Computed values

[DFT (LDA)] hexagonal ordered NaSe₀.₅S₀.₅ (P6₃mc): mean electron mass = 0.31 m_e
[r²SCAN+SOC] B19 PdTi: density of states within about 0.2 eV of the Fermi level = 1.032 states/eV per atom
[hybrid DFT (HSE06)] orthorhombic Co₂Zn₃Y (Cmmm) (remark: without LO-TO splitting): top optical phonon = 278 cm-1
[DFT (PBEsol)] Ba2Ca6Zn3Ag (I4mm): volume = 31 Å³/atom
[WC] tetragonal CuSrO₂ (P4/mmm), on the lattice of SrAgO2: density of states within about 0.2 eV of the Fermi level = 0.388 states/eV per atom, mean Fermi velocity = 3.719 10⁵ m/s
[r²SCAN+D3(BJ)] trigonal Zr₂Hf₃S₆Se₄ (P3m1), at 2 GPa: volume = 22 Å³/atom
[hybrid DFT (HSE06)] rhombohedral CoYF₆ (R3̄), on the lattice of InCoF6: net moment = 0.5 μB/atom
[DFT (r2SCAN)] monoclinic InAl₂Y₃N₆ (C2/m): density = 5.716 g/cm³, mean distance to the nearest neighbour = 2.144 Å, lattice constant a = 10.30 Å, lattice constant b = 4.720 Å, lattice constant c = 6.515 Å, β of the conventional cell = 107.6 °
[DFT (PBEsol)] tetragonal NiLa₂ (I4/mcm) (remark: without LO-TO splitting): top optical phonon = 110 cm-1
[rVV10] hexagonal niobium disulphide (NbS₂) (P6₃/mmc): lowest optical phonon at the zone centre (negative if imaginary) = 24.03 cm⁻¹
[DFT (PBEsol)] cubic SnPt₆Sb (Fm3̄m): volume = 16 Å³/atom
[DFT (r2SCAN)] tetragonal VSbO₅ (P4/nmm): mean electron mass = 1.91 m_e
[OFR2] tetragonal Zn₂NbTi (P4/mmm), +1% uniaxial strain along [100]: density of states within about 0.2 eV of the Fermi level = 0.649 states/eV per atom, mean Fermi velocity = 3.954 10⁵ m/s, energy relative to the unstrained cell = 0.749 meV/atom, uniaxial stress, positive in tension = 1.288 GPa
[PET-MAD-S 1.6 (machine-learned potential)] ScGaAl2N4 (Pm): shear modulus (Hill average) = 88.29 GPa, Young's modulus (Hill average) = 227.7 GPa, Poisson's ratio (Hill average) = 0.289, longitudinal speed of sound in a polycrystal = 8.599 km/s, transverse speed of sound in a polycrystal = 4.682 km/s, elastic Debye temperature = 687.3 K
[hybrid DFT (HSE06)] tetragonal ZnMoNb₂ (P4/mmm), -2.25% uniaxial strain along [110] (remark: doubtful): mean Fermi velocity = 5.239 10⁵ m/s
[DFT (PBEsol)] tetragonal Sn₂NiRhCa (I4̄m2): lowest optical phonon at the zone centre (negative if imaginary) = 62.77 cm⁻¹
[SevenNet-0 (machine-learned potential)] K3NaTe2 (P-4m2) (remark: without LO-TO splitting): top optical phonon = 133 cm-1
[DFT (r2SCAN)] tetragonal Zn₂K₃F₇ (I4/mmm): lattice constant a = 4.050 Å, lattice constant c = 21.09 Å, density = 3.659 g/cm³, mean distance to the nearest neighbour = 2.186 Å, shortest distance from Zn to its first shell of neighbours = 2.007 Å, longest distance from Zn to its first shell of neighbours = 2.036 Å; vs experiment: a = 4.063, c = 21.22 Å (Sr3Ti2O7 type)
[DFT (PBEsol)] cubic InRhNbLi (F4̄3m): elastic constant C44 = 95.38 GPa, Poisson's ratio (Hill average) = 0.298, longitudinal speed of sound in a polycrystal = 5.389 km/s, transverse speed of sound in a polycrystal = 2.893 km/s, elastic Debye temperature = 386.8 K
[DFT (PBEsol)] orthorhombic TiSc₂N (Immm): transverse speed of sound in a polycrystal = 3.686 km/s, elastic Debye temperature = 480.9 K
[EAM (force field)] cubic AuPd₆Pt (Fm3̄m): longitudinal speed of sound in a polycrystal = 4.172 km/s, transverse speed of sound in a polycrystal = 1.855 km/s, elastic Debye temperature = 253.1 K
[DFT (r2SCAN)] monoclinic Nb₂Cu₄TlKS₈ (Pm), +1% biaxial strain in the (100) plane: lattice constant a = 5.503 Å, lattice constant b = 7.502 Å, lattice constant c = 9.649 Å, density = 4.080 g/cm³, mean distance to the nearest neighbour = 2.430 Å, shortest distance from Nb to its first shell of neighbours = 2.283 Å
[BEEF-vdW] hexagonal Ga₃Ir₂Ti₃ (P6̄2m): density of states within about 0.4 eV of the Fermi level = 0.559 states/eV per atom
[DFT (r2SCAN)] CdIrF6 (R-3): lowest optical phonon at the zone centre (negative if imaginary) = 115.0 cm⁻¹
[DFT (PBEsol)] monoclinic ordered In₀.₅Al₀.₅Te (Cc): mean distance from the Te site to its 2 nearest neighbours = 2.640 Å
[DFT (r2SCAN)] orthorhombic Sr₃BaSbBr₅ (Imm2), -1.6% biaxial strain in the (010) plane: volume = 37 Å³/atom
[hybrid DFT (HSE06)] tetragonal Pt₂FeMg (P4/mmm): net moment = 1.0 μB/atom
[DFT (r2SCAN)] Ta4Nb3V (P4/mmm): density of states within about 0.2 eV of the Fermi level = 1.437 states/eV per atom
[MACE-MPA-0 (machine-learned potential)] hexagonal LiBaP (P6₃/mmc): volume = 26 Å³/atom
[hybrid DFT (HSE06)] triclinic In₃ZnSbTe₄ (P1) (remark: without LO-TO splitting): top optical phonon = 184 cm-1
[AFQMC] monoclinic B₂Al₂PAs₃ (Cm): cohesive energy = 4.153 eV/atom
[DFT (r2SCAN)] Ga3AlBP5 (R3m), -2.25% uniaxial strain along [11-20]: energy relative to the unstrained cell = 4.542 meV/atom, uniaxial stress, positive in tension = -3.521 GPa